{"formula": "GeSiO4", "sg": "Pmmm", "xc": "DFT (r2SCAN)", "softest optical mode frequency at q = 0 (negative if unstable) [cm⁻¹]": 168.8, "isotropic average of the lattice thermal conductivity tensor at 300 K [W/m-K]": 37.49, "directionally averaged lattice thermal conductivity at 300 K without isotope scattering [W/m-K]": 39.12}
{"formula": "MgHfCu4", "sg": "F-43m, #216", "xc": "PET-MAD-S 1.6 (machine-learned potential)", "softest optical mode frequency at q = 0 (negative if unstable) [cm⁻¹]": 102.0}
{"formula": "TiWCoCu", "sg": "Pmmm, #47", "xc": "HISS", "softest optical mode frequency at q = 0 (negative if unstable) [cm⁻¹]": 122.2}
{"formula": "PdAu2InSb2", "sg": "P-4m2, #115", "xc": "PET-OMat-S (machine-learned potential)", "softest optical mode frequency at q = 0 (negative if unstable) [cm⁻¹]": -36.43}
{"formula": "Pt5Au", "sg": "P4/mmm, #123", "xc": "PET-OMAD-S (machine-learned potential)", "softest optical mode frequency at q = 0 (negative if unstable) [cm⁻¹]": 42.13}
{"formula": "WRu2Cu", "sg": "Pmmm", "xc": "DFT (PBEsol)", "softest optical mode frequency at q = 0 (negative if unstable) [cm⁻¹]": 70.86, "basal-plane ρ_e-ph at 300 K [uOhm cm]": 15.08, "phonon contribution to the c-axis resistivity at 300 K [uOhm cm]": 43.48, "EPC constant λ": 0.280, "electronic mean free path at T = 300 K [nm]": 8.172}
{"formula": "V2Mn", "sg": "I4/mmm, #139", "xc": "DFT (r2SCAN)", "softest optical mode frequency at q = 0 (negative if unstable) [cm⁻¹]": 233.9}
{"formula": "Al3PAs2", "sg": "Imm2", "case": "-3% biaxial strain in the (001) plane", "xc": "DFT (PBEsol)", "softest optical mode frequency at q = 0 (negative if unstable) [cm⁻¹]": 84.43, "isotropic average of the lattice thermal conductivity tensor at 300 K [W/m-K]": 42.21, "directionally averaged lattice thermal conductivity at 300 K without isotope scattering [W/m-K]": 42.21}